{"formula": "Mn3NaO6", "sg": "C2/m, #12", "xc": "HISS", "net magnetic moment [μB per atom]": 0.8}
{"formula": "MgTm", "sg": "Pm-3m", "case": "(110) surface, 5.4 Å film", "xc": "PBEsol", "net magnetic moment [μB per atom]": 0.6}
{"formula": "Ga3Ni2Mn (1 1 0)", "sg": "P4/mmm, #123", "case": "slab thickness = 3.9 Å", "xc": "HSE06", "remark": "doubtful", "net magnetic moment [μB per atom]": 0.6}
{"formula": "NiPtCo4Fe4 (0 1 0)", "sg": "Amm2, #38", "case": "slab thickness = 7.2 Å", "xc": "PBEsol", "net magnetic moment [μB per atom]": 1.9}
{"formula": "MoTa2ZrS8", "sg": "Pmm2, #25", "xc": "rVV10", "remark": "doubtful: two programs disagree under rVV10", "net magnetic moment [μB per atom]": 0.1}
{"formula": "VTe2", "sg": "R3m", "xc": "HSE06+D3(BJ)", "net magnetic moment [μB per atom]": 0.3}
{"formula": "TaCo6Al5", "sg": "Cmmm", "case": "(010) surface, 6.1 Å film", "xc": "r2SCAN", "net magnetic moment [μB per atom]": 0.4}
{"formula": "RuBaO4", "sg": "I4_1/a, #88", "xc": "LAK", "remark": "not the ground state", "net magnetic moment [μB per atom]": 0.3}
{"formula": "Ni3Rh (1 0 0)", "sg": "I4/mmm, #139", "case": "slab thickness = 5.3 Å", "xc": "PBEsol", "net magnetic moment [μB per atom]": 0.7}
{"formula": "D019 MoCo3", "sg": "P63/mmc", "xc": "HISS", "net magnetic moment [μB per atom]": 1.5}
{"formula": "TiMn2O6", "sg": "P-31m", "case": "(10-10) surface, 16.5 Å film", "xc": "r²SCAN+rVV10", "remark": "not the ground state", "net magnetic moment [μB per atom]": 0.7}
{"formula": "Fe5Si2Ge", "sg": "I4/mmm", "xc": "LDA", "net magnetic moment [μB per atom]": 0.4}
{"formula": "CaLaCo4P4", "sg": "P4/mmm", "xc": "HSE06", "net magnetic moment [μB per atom]": 0.4}
{"formula": "Pt2CoW (1 0 0)", "sg": "I4/mmm, #139", "case": "slab thickness = 5.7 Å", "xc": "BEEF-vdW", "net magnetic moment [μB per atom]": 0.5}
{"formula": "Fe6SiGe2", "sg": "P-62m, #189", "xc": "r2SCAN", "net magnetic moment [μB per atom]": 1.5}
{"formula": "CoVAs (0 0 1)", "sg": "Pnma, #62", "case": "slab thickness = 6.8 Å", "xc": "PBEsol", "net magnetic moment [μB per atom]": 0.2}